Simulation summary

With DFT-HSE06, we obtain for In on Ge's site next to N on Ge's site in diamond-cubic Ge (space group Fd-3m) (net spin 0 μB at charge 0 and 1 μB at charge -1) (remark: depends on the cell's size) a mass-weighted displacement ΔQ between the charge states (0/-1) of 1.00 amu^½ Å and a largest displacement of an atom between the charge states (0/-1) of 0.03 Å.
Calculations on Ir on Zr's site in monoclinic ZrO2 (space group P21/c) (net spin 3 μB at charge +2 and 2 μB at charge +1) with DFT-HSE06 (remark: the spin is unsure) yield a mass-weighted displacement ΔQ between the charge states (+2/+1) of 1.68 amu^½ Å and a largest displacement of an atom between the charge states (+2/+1) of 0.16 Å.
With HISS, we obtain for the sulfur–tin complex (S_O–Sn_Si) in α-quartz SiO2 (space group P3221) (spin magnetic moments of 1 and 0 μB in charge states +3 and +2, respectively, metastable in charge state +3) (remark: it has rearranged away from the named sites; one charge is never the lowest (negative U); an unsure charge correction) a mass-weighted displacement ΔQ between the charge states (+3/+2) of 4.15 amu^½ Å and a largest displacement of an atom between the charge states (+3/+2) of 0.31 Å.
Calculations on indium incorporated on the tin sublattice (In_Sn) in rutile SnO2 (spin state with total moment 1 μB for defect charge 0 and 0 μB for defect charge -1) with DFT-HSE06 yield a mass-weighted displacement ΔQ between the charge states (0/-1) of 3.24 amu^½ Å and a largest displacement of an atom between the charge states (0/-1) of 0.17 Å.
Calculations on the carbon–vacancy complex (C_N–V_Al) in AlN (spin magnetic moments of 0 and 1 μB in charge states -2 and -3, respectively, metastable in charge state -2) with DFT-r2SCAN (remark: the pair isn't bound at some charges) yield a mass-weighted displacement ΔQ between the charge states (-2/-3) of 1.21 amu^½ Å and a largest displacement of an atom between the charge states (-2/-3) of 0.14 Å.
With DD-r2SCAN, we obtain for C on O's site next to La on Hf's site in monoclinic HfO2 (space group P21/c) (on the O site with 4 Hf neighbours at a mean 2.20 Å, net spin 0 μB at charge -1 and 1 μB at charge -2, in a metastable form at charge -1) (remark: a lower electronic state was found) a mass-weighted displacement ΔQ between the charge states (-1/-2) of 2.58 amu^½ Å and a largest displacement of an atom between the charge states (-1/-2) of 0.15 Å.
With DFT-HSE06, we obtain for Zn on Ge's site in rutile GeO2 (space group P42/mnm) (net spin 3 μB at charge +1 and 2 μB at charge 0) a mass-weighted displacement ΔQ between the charge states (+1/0) of 1.06 amu^½ Å and a largest displacement of an atom between the charge states (+1/0) of 0.05 Å.
Calculations on the lithium–fluorine complex (Li_Zn–F_i) in ZnGaInO4 (space group P2/m) (ordered-cation model, N↑ − N↓ equivalent to 2 μB at q = 0 and 1 μB at q = -1) with DFT-r2SCAN (remark: the same atoms are lower as another defect) yield a mass-weighted displacement ΔQ between the charge states (0/-1) of 3.42 amu^½ Å and a largest displacement of an atom between the charge states (0/-1) of 0.22 Å.
Calculations on gold incorporated on the zinc sublattice (Au_Zn) in ZnO (spin state with total moment 0 μB for defect charge +1 and 1 μB for defect charge 0) with HISS yield a mass-weighted displacement ΔQ between the charge states (+1/0) of 6.96 amu^½ Å and a largest displacement of an atom between the charge states (+1/0) of 0.91 Å.
With HISS, we obtain for a sulfur-site vacancy (V_S) in zinc blende ZnS (spin state with total moment 0 μB for defect charge +2 and 1 μB for defect charge +1) (remark: one charge is never the lowest (negative U)) a mass-weighted displacement ΔQ between the charge states (+2/+1) of 6.90 amu^½ Å and a largest displacement of an atom between the charge states (+2/+1) of 0.42 Å.
With DFT-r2SCAN, we obtain for the vacancy–hydrogen complex (V_C–H_i) in 4H-SiC (space group P63mc) (quasi-cubic C site, spin moment 0 μB in charge state +1 and 1 μB in charge state 0) a mass-weighted displacement ΔQ between the charge states (+1/0) of 1.12 amu^½ Å and a largest displacement of an atom between the charge states (+1/0) of 0.11 Å.
Calculations on interstitial O near the interfaces of Hf0.5Zr0.5O2 on an interfacial SiO2 layer on Si(001) (1.9 Å into the amorphous Hf0.5Zr0.5O2 from interface 2, the first interface of SiO2 with Hf0.5Zr0.5O2, bonded to 2 Hf + 1 O at charge 0, bonded to 2 Hf + 1 Zr at charge -2) with DFT-HSE06 (remark: one site in one model; one charge is only metastable; this method missed its lab check; includes rebonding) yield a mass-weighted displacement ΔQ between the charge states (0/-2) of 19.3 amu^½ Å.